Calculated properties

At the HSE06 level, a Mo dopant on a Ti site in rutile titanium dioxide (charge -1, spin 3/2, about D2h symmetry, nucleus: Ti with 6 O at 1.90 to 2.01 Å, 2.95 Å from the atom with the most spin, mean of 2 alike) (remark: not checked against measurements) shows a quadrupole coupling eQVzz/h of ⁴⁷Ti of 22.1 MHz and a field-gradient asymmetry η of 0.16.
According to PBEsol on HSE06 geometries, a pair made of a Li dopant on an Al site and a Ti dopant on an Al site in w-aluminum nitride (charge 0, spin 1/2, about Cs symmetry, nucleus: Ti with 4 N at 1.84 to 1.93 Å, part of the defect, 4.97 Å from the atom with the most spin) (remark: not checked against measurements) has a quadrupole coupling eQVzz/h of ⁴⁷Ti of -12.7 MHz.
According to r2SCAN on HSE06 geometries, a Pt dopant on a Ti site in tetragonal strontium titanate (charge -1, spin 1/2, about C1 symmetry, nucleus: Ti with 6 O at 1.79 to 2.03 Å, 3.93 Å from the atom with the most spin) (remark: not checked against measurements; some of the distortion may be the host's own) has a quadrupole coupling eQVzz/h of ⁴⁷Ti of -26.0 MHz.
At the r2SCAN on HSE06 geometries level, a pair made of a F dopant on an O site and a Ti dopant on a Hf site in o-hafnium oxide in Pca2₁ (charge -1, spin 1, on the O site with 3 Hf at a mean 2.10 Å, about C1 symmetry, nucleus: Ti with 6 O at 2.16 to 2.39 Å and 1 F at 2.20 Å, part of the defect and with the most spin) (remark: not checked against measurements; the electron may be partly the host's own) shows a quadrupole coupling eQVzz/h of ⁴⁷Ti of -23.2 MHz.
According to r2SCAN on HSE06 geometries, a pair made of an Al dopant on a Si site and a Ti dopant on a Hf site in hafnium silicate in I4₁/amd (charge +2, spin 3/2, about C1 symmetry, nucleus: Ti with 7 O at 1.93 to 2.30 Å, part of the defect, 4.64 Å from the atom with the most spin) (remark: not checked against measurements; the sign means little, as η is near 1) has a quadrupole coupling eQVzz/h of ⁴⁷Ti of -36.8 MHz.